Calculations on an O atom (bonded to 2 In, 1 Ga and 1 Zn; 3.68 Å from the defect) at interstitial H (charge -1; as H on metal; nearest metals Zn at 1.7 Å, Ga at 1.8 Å, Zn at 2.7 Å, Ga at 2.9 Å and Zn at 3.0 Å) in a-InGaZnO4 with LAK on r2SCAN geometries (remark: such values missed their lab check; a learned potential made the glass; usually not the lowest form at this charge) yield a ¹⁷O C_Q of 3.27 MHz.